Pt3MgO6 [Cmmm]
functional: HSE06
remark: without LO-TO splitting
maximum zone-center phonon frequency (no LO-TO splitting): 776 cm^-1

Ti3Pb2O8 [C2/m]
functional: r²SCANh
remark: without LO-TO splitting
maximum zone-center phonon frequency (no LO-TO splitting): 698 cm^-1

AgCdAlTe3 [Cm]
functional: HSEsol
remark: without LO-TO splitting
maximum zone-center phonon frequency (no LO-TO splitting): 338 cm^-1

SnGe3O8 [Immm]
functional: r²SCANh
remark: without LO-TO splitting
maximum zone-center phonon frequency (no LO-TO splitting): 875 cm^-1

ilmenite sodium antimonate [R-3]
functional: r²SCANh
remark: without LO-TO splitting
maximum zone-center phonon frequency (no LO-TO splitting): 681 cm^-1

Hf7Sr2O16 [R-3]
functional: r²SCAN0
remark: without LO-TO splitting
maximum zone-center phonon frequency (no LO-TO splitting): 812 cm^-1

δ-gallium selenide [P6_3mc]
functional: r²SCAN+D4
remark: without LO-TO splitting
maximum zone-center phonon frequency (no LO-TO splitting): 310 cm^-1
expt.: GaSe (ε, P-6m2): highest zone-centre phonon = 308 cm⁻¹ (298 K, A1' mode, Raman)

dysprosium aluminate perovskite
functional: r²SCAN0
remark: without LO-TO splitting
maximum zone-center phonon frequency (no LO-TO splitting): 769 cm^-1

CuNa2As [Cmcm]
functional: HSEsol
remark: without LO-TO splitting
maximum zone-center phonon frequency (no LO-TO splitting): 300 cm^-1

Li2ZnGeS4 [I-4]
functional: HSE06
remark: without LO-TO splitting
maximum zone-center phonon frequency (no LO-TO splitting): 390 cm^-1

InPS4 [I-4]
functional: HSE06
remark: without LO-TO splitting
maximum zone-center phonon frequency (no LO-TO splitting): 564 cm^-1

tristrontium aluminate [P1]
functional: HSE06
remark: without LO-TO splitting
maximum zone-center phonon frequency (no LO-TO splitting): 881 cm^-1

Sr3Ge2P4 [P2_1/c]
functional: r²SCAN+rVV10
remark: without LO-TO splitting
maximum zone-center phonon frequency (no LO-TO splitting): 354 cm^-1

beta-yttrium disilicate [C2/m]
functional: PBE0
remark: without LO-TO splitting
maximum zone-center phonon frequency (no LO-TO splitting): 1088 cm^-1

Y2PbSi2Se8 [Cc]
functional: r²SCAN+rVV10
remark: without LO-TO splitting
maximum zone-center phonon frequency (no LO-TO splitting): 449 cm^-1

HgCdTe2 [R3m]
functional: HSEsol
remark: without LO-TO splitting
maximum zone-center phonon frequency (no LO-TO splitting): 147 cm^-1

ZnMg2Te3 [Cc]
functional: r²SCANh
remark: without LO-TO splitting
maximum zone-center phonon frequency (no LO-TO splitting): 268 cm^-1

SrAl2S4 [Fddd]
functional: r²SCANh
remark: without LO-TO splitting
maximum zone-center phonon frequency (no LO-TO splitting): 532 cm^-1

LaKO2 [R-3m]
functional: r²SCANh
remark: without LO-TO splitting
maximum zone-center phonon frequency (no LO-TO splitting): 426 cm^-1

CaY2O4 [Fd-3m]
functional: r2SCAN
remark: without LO-TO splitting
maximum zone-center phonon frequency (no LO-TO splitting): 560 cm^-1

Na2Ti6O13 [C2/m]
functional: r²SCANh
remark: without LO-TO splitting
maximum zone-center phonon frequency (no LO-TO splitting): 977 cm^-1

Co2CuSiO5 [C2/m]
functional: r²SCAN+U
remark: without LO-TO splitting
maximum zone-center phonon frequency (no LO-TO splitting): 948 cm^-1

BiMg2O6P [Pnma]
functional: r2SCAN
remark: without LO-TO splitting
maximum zone-center phonon frequency (no LO-TO splitting): 1149 cm^-1

RbCO [I4/mmm]
functional: r2SCAN
remark: without LO-TO splitting
maximum zone-center phonon frequency (no LO-TO splitting): 2270 cm^-1